Calculated properties

## α-cristobalite SiO2(101) with 4.9 single silanols per nm², band of the bend of OH bonded to Hf and Zr (the higher in wavenumber of 2 such; one mode per cell) at the reacting site after the step Hf-O-H* + ZrCl4 → Hf-O-ZrCl3* + HCl (earlier: HfCl4 binds at O-H and loses Cl as HCl, then H2O replaces the grafted group's Cl with OH, releasing HCl (three times)), 1.6 nm² cell
PBEsol results
remark: such values missed their lab check in r2SCAN+rVV10; the product may have lower forms
harm. freq.: 745 cm-1

## H-capped (001) face of silicon with 2×1 periodicity, band of the wag of SiH2 bonded to two Si (2 modes per cell) at the reacting site before the step H* + H* → H2(g) (with one atom from each of two neighbouring top atoms that aren't dimerised (SiH-H and SiH-H); each site atom also has an outer H), 2.4 nm² cell
r2SCAN+rVV10 results
intensity-weighted band center in the harmonic approximation: 662 cm-1
harmonic frequency of the deuterated isotopologue (D replacing H): 502 cm-1